Simulation summary

VZn3 (Pm-3m) | vdW-DF-C09 | electronic DOS in a window of about ±0.2 eV centered on the Fermi energy 0.458 states/eV per atom | mean Fermi speed 3.834 10⁵ m/s
Ni3In (P63/mmc) | DFT (PBEsol) | electronic DOS in a window of about ±0.2 eV centered on the Fermi energy 1.108 states/eV per atom | degree of spin polarisation around E_F -39.37 % | maximum spin magnetic moment on a single atom 0.180 Bohr magnetons
VRhSb (F-43m), under 7.5 GPa | DFT (r2SCAN) | electronic DOS in a window of about ±0.2 eV centered on the Fermi energy 0.676 states/eV per atom | mean Fermi speed 2.002 10⁵ m/s | degree of spin polarisation around E_F 99.96 % | maximum spin magnetic moment on a single atom 1.217 Bohr magnetons
YGe3 (Cmcm), +2% [010] uniaxial strain, lateral dimensions fixed | optB86b-vdW | electronic DOS in a window of about ±0.2 eV centered on the Fermi energy 0.309 states/eV per atom
FeSi-type PdAl, +0.75% shear deformation between [110] and [001] | SCAN | electronic DOS in a window of about ±0.2 eV centered on the Fermi energy 0.252 states/eV per atom
Ni5SiAs (P4/mmm), ε_[001] = -1%, uniaxial | DFT (PBEsol) | electronic DOS in a window of about ±0.2 eV centered on the Fermi energy 0.578 states/eV per atom | strain energy 0.337 meV per atom | σ_uniaxial (tensile > 0) -0.795 GPa
SnGe3C2 (P3m1) | LDA (VWN) | electronic DOS in a window of about ±0.2 eV centered on the Fermi energy 0.125 states/eV per atom
VSn2S6 (R-3), cell parameters taken from ZrSn2S6 | r²SCAN+rVV10 | electronic DOS in a window of about ±0.2 eV centered on the Fermi energy 0.383 states/eV per atom
Y2ZrO3 (I4/mmm), cell parameters taken from Y2ZrN3 | DFT (PBEsol) (remark: doubtful) | electronic DOS in a window of about ±0.2 eV centered on the Fermi energy 0.418 states/eV per atom
WTiN (C2/m) | BLYP | electronic DOS in a window of about ±0.2 eV centered on the Fermi energy 0.652 states/eV per atom
La2GaTe (R-3m) | optB88-vdW | electronic DOS in a window of about ±0.2 eV centered on the Fermi energy 0.688 states/eV per atom | mean Fermi speed 3.437 10⁵ m/s
ScIr2In (Fm-3m), cell parameters taken from ScNi2In | AM05+SOC | electronic DOS in a window of about ±0.2 eV centered on the Fermi energy 0.130 states/eV per atom
LaRhAs (P63/mmc) | TM | electronic DOS in a window of about ±0.2 eV centered on the Fermi energy 0.977 states/eV per atom
TiNi2In (Fm-3m) | DFT (PBEsol) | electronic DOS in a window of about ±0.2 eV centered on the Fermi energy 0.866 states/eV per atom | mean Fermi speed 2.782 10⁵ m/s
Pd2AgZn (Fm-3m), under 16 GPa | DFT (LDA) | electronic DOS in a window of about ±0.2 eV centered on the Fermi energy 0.176 states/eV per atom | mean Fermi speed 9.975 10⁵ m/s
CuAuSn8 (C222) | DFT (r2SCAN) | electronic DOS in a window of about ±0.2 eV centered on the Fermi energy 0.415 states/eV per atom
TiVGe (P4/nmm), +3.6% shear deformation between [001] and [110] | optB88-vdW | electronic DOS in a window of about ±0.2 eV centered on the Fermi energy 0.575 states/eV per atom
Rh3AsP (I212121), +2.4% biaxial strain in the (100) plane | rev-vdW-DF2 | electronic DOS in a window of about ±0.2 eV centered on the Fermi energy 0.520 states/eV per atom
Mg2HfZrPt4 (P4/mmm) | HSEsol+SOC | electronic DOS in a window of about ±0.2 eV centered on the Fermi energy 0.408 states/eV per atom
Pt2PdGa (Fmmm) | vdW-DF3-opt1 | electronic DOS in a window of about ±0.2 eV centered on the Fermi energy 0.598 states/eV per atom
MgAgPtZn (F-43m) | PBEsol+SOC | electronic DOS in a window of about ±0.2 eV centered on the Fermi energy 0.319 states/eV per atom
Cd3Zn2Al (Cmmm) | r²SCAN+D3(BJ)-ATM+SOC | electronic DOS in a window of about ±0.2 eV centered on the Fermi energy 0.266 states/eV per atom
Ni5Ge (Cmmm) | DFT (PBEsol) | electronic DOS in a window of about ±0.2 eV centered on the Fermi energy 1.288 states/eV per atom | degree of spin polarisation around E_F -20.46 % | polycrystalline shear modulus in the Voigt-Reuss-Hill approximation 83.06 GPa | VRH Young's modulus 221.5 GPa | maximum spin magnetic moment on a single atom 0.138 Bohr magnetons | isotropic Poisson ratio (VRH) 0.334
RuCoNiAl3 (P4mm) | LAK | electronic DOS in a window of about ±0.2 eV centered on the Fermi energy 0.317 states/eV per atom